compound	space group	case	method	calculated bandgap [eV]
Y$_2$Cu$_2$Ga(100) surface	Immm, no. 71	film thickness 8.2 Å	DFT-LDA	0.00
Au2Ag	I4/mmm	(001) surface, 18.4 Å film	hybrid DFT (HSE06)	0.00
TiAlV$_2$C$_4$(010) surface	C2/m, no. 12	film thickness 4.4 Å	HSEsol	0.00
Ir4Co5	I4/mmm	(110) surface, 11.0 Å film	hybrid DFT (HSE06)	0.00
Ta$_3$O$_7$F(010) surface	Cmmm, no. 65	film thickness 5.3 Å	DFT (r2SCAN)	2.90
CsThS2F	P21/m	-	HSEsol	3.83
TiPt$_2$	-	(010) surface slab, roughly 8 angstroms thick	hybrid DFT (HSE06)	0.00
Ba$_2$PtAuAl$_4$	Amm2, no. 38	-	hybrid DFT (HSE06)	0.00
titanium(II) chloride (TiCl$_2$)	Fmm2, no. 42	-	rev-vdW-DF2	0.77
ScW(110) surface	P4/nmm, no. 129	film thickness 9.1 Å	DFT (r2SCAN)	0.00
Fe$_5$Ga$_3$	Cmmm, no. 65	-	DFT (r2SCAN)	0.00
Cu2HgSiTe4	Pmn21	-	hybrid DFT (HSE06)	0.97